Simulation summary

Compound & System & Theory & Remark & Initial-state Ga 1s binding-energy shift (relative to its element's mean in the defect-free film) [eV] & Initial-state Ga 1s binding-energy shift (relative to the same atom without the defect) [eV] \\
\hline
amorphous InGaZnO$_{4}$ (a-InGaZnO$_{4}$) & Ga atom (neighbours O at 1.82, 1.84, 1.85 and 1.90 Å; nearest metal Ga at 3.01 Å; 3.55 Å from the defect) at interstitial H (charge +1; as a hydroxyl; nearest metals Ga at 2.4 Å, In at 2.6 Å, Ga at 2.8 Å, Ga at 2.9 Å and Zn at 3.0 Å) & r²SCAN & not checked against measurements; a learned potential made the glass; includes a lasting rearrangement of the glass; without the cell's charged background, about 0.2 eV higher per unit of positive charge; with the core hole its sign may differ & 0.29 & 0.62 \\
amorphous Ga2O3 & Ga atom (with a share of the trapped electrons; neighbours O at 1.87, 1.91 and 1.95 Å; nearest metal Ga at 2.52 Å; 1.26 Å from the defect) at an O vacancy (charge 0; the missing O was bonded to 3 Ga; nearest metals Ga at 1.3 Å, Ga at 1.7 Å, Ga at 2.4 Å, Ga at 3.3 Å and Ga at 3.7 Å) & r²SCAN & not checked against measurements; a learned potential made the glass; with the core hole its sign may differ & 0.14 & 0.29 \\
amorphous In-Ga-Zn-O (In:Ga:Zn = 5:1:6) & Ga atom (bonded to 4 O; 3.65 Å from the defect) at an O vacancy (charge +2; the missing O was bonded to 2 In and 1 Zn; nearest metals Zn at 2.1 Å, In at 2.4 Å, In at 2.4 Å, Zn at 3.0 Å and In at 3.3 Å) & r²SCAN & not checked against measurements; a learned potential made the glass; includes a lasting rearrangement of the glass; without the cell's charged background, about 0.2 eV higher per unit of positive charge; with the core hole its sign may differ & 0.09 & 0.26 \\
a-GaZnO (Ga:Zn = 5:1) & Ga atom (bonded to 5 O; 2.67 Å from the defect) at interstitial H (charge +1; as a hydroxyl; nearest metals Ga at 2.3 Å, Ga at 2.4 Å, Zn at 2.4 Å, Ga at 2.7 Å and Ga at 2.8 Å) & r²SCAN & not checked against measurements; a learned potential made the glass; without the cell's charged background, about 0.2 eV higher per unit of positive charge; with the core hole its sign may differ & 0.35 & -0.17 \\
a-GaZnO (Ga:Zn = 2:1) & Ga atom (bonded to 5 O; 2.37 Å from the defect) at interstitial H (charge -1; as a hydroxyl; nearest metals Ga at 2.4 Å, Ga at 2.4 Å, Ga at 2.5 Å, Ga at 2.5 Å and Ga at 2.6 Å) & r²SCAN & not checked against measurements; a learned potential made the glass; metals trap two of the electrons, and in HSE06 such forms are almost never as stable as charge +1; without the cell's charged background, about 0.2 eV higher per unit of positive charge; with the core hole its sign may differ & 0.53 & 0.23 \\
amorphous In-Ga-Zn-O (In:Ga:Zn = 1:3:2) & Ga atom (bonded to 4 O; 2.34 Å from the defect) at interstitial H (charge -1; as a hydroxyl; nearest metals Ga at 2.3 Å, Zn at 2.5 Å, Ga at 2.8 Å, Zn at 2.8 Å and Ga at 2.9 Å) & r²SCAN & not checked against measurements; a learned potential made the glass; metals trap two of the electrons, and in HSE06 such forms are almost never as stable as charge +1; without the cell's charged background, about 0.2 eV higher per unit of positive charge; with the core hole its sign may differ & 0.25 & -0.19 \\
amorphous In-Ga-Zn oxide (In:Ga:Zn = 4:2:3) & Ga atom (with a share of the trapped electrons; neighbours O at 1.85, 1.96 and 1.98 Å; nearest metal Zn at 2.46 Å; 2.91 Å from the defect) at an O vacancy holding one H (charge -1; as H on metal; the missing O was bonded to 2 In and 1 Ga; nearest metals In at 1.9 Å, In at 2.1 Å, Ga at 2.9 Å, In at 3.1 Å and Ga at 3.2 Å) & r²SCAN & not checked against measurements; a learned potential made the glass; it may ionize in a larger cell; metals trap two of the electrons, and in HSE06 such forms are almost never as stable as charge +1; includes a lasting rearrangement of the glass; without the cell's charged background, about 0.2 eV higher per unit of positive charge; with the core hole its sign may differ & 0.13 & 0.13 \\
amorphous In-Ga-Zn oxide (In:Ga:Zn = 4:1:1) & Ga atom (bonded to 5 O; 3.24 Å from the defect) at an O vacancy (charge +2; the missing O was bonded to 3 In and 1 Zn; nearest metals Zn at 2.1 Å, In at 2.4 Å, In at 2.7 Å, In at 2.8 Å and Ga at 3.2 Å) & r²SCAN & not checked against measurements; a learned potential made the glass; includes a lasting rearrangement of the glass; without the cell's charged background, about 0.2 eV higher per unit of positive charge; with the core hole its sign may differ & 0.45 & 0.14 \\
amorphous In-Ga-Zn oxide (In:Ga:Zn = 2:2:1) & Ga atom (bonded to 4 O; 3.10 Å from the defect) at interstitial H (charge -1; as a hydroxyl; nearest metals Zn at 2.5 Å, Ga at 2.5 Å, In at 2.8 Å, Zn at 2.8 Å and In at 3.0 Å) & r²SCAN & not checked against measurements; a learned potential made the glass; metals trap two of the electrons, and in HSE06 such forms are almost never as stable as charge +1; without the cell's charged background, about 0.2 eV higher per unit of positive charge; with the core hole its sign may differ & -0.10 & 0.14 \\
amorphous In-Ga-Zn-O (In:Ga:Zn = 1:3:6) & Ga atom (bonded to 4 O; 3.72 Å from the defect) at an O vacancy holding two H (charge 0; as two H on metals; the missing O was bonded to 1 In, 1 Ga and 1 Zn; nearest metals Ga at 2.2 Å, Zn at 2.2 Å, In at 2.3 Å, Zn at 3.3 Å and Zn at 3.5 Å) & r²SCAN & not checked against measurements; a learned potential made the glass; with the core hole its sign may differ & 0.47 & -0.04 \\
amorphous In-Ga-Zn oxide (In:Ga:Zn = 3:2:1) & Ga atom (bonded to 4 O; 3.36 Å from the defect) at an O vacancy holding one H (charge +1; as H on metal; the missing O was bonded to 2 In and 2 Ga; nearest metals In at 2.0 Å, Ga at 2.3 Å, In at 2.3 Å, Ga at 2.4 Å and In at 2.9 Å) & r²SCAN & not checked against measurements; a learned potential made the glass; without the cell's charged background, about 0.2 eV higher per unit of positive charge; with the core hole its sign may differ & 0.16 & 0.10 \\
a-InGaO (In:Ga = 1:1) & Ga atom (neighbours O at 1.90, 1.92, 1.94 and 1.97 Å; H at 1.68 Å; nearest metal Ga at 3.11 Å; 1.68 Å from the defect) at an O vacancy holding two H (charge 0; as two H on metals; the missing O was bonded to 1 In and 2 Ga; nearest metals Ga at 1.8 Å, In at 2.1 Å, Ga at 2.9 Å, Ga at 3.0 Å and Ga at 3.3 Å) & r²SCAN & not checked against measurements; a learned potential made the glass; includes a lasting rearrangement of the glass; with the core hole its sign may differ & -0.21 & -0.13 \\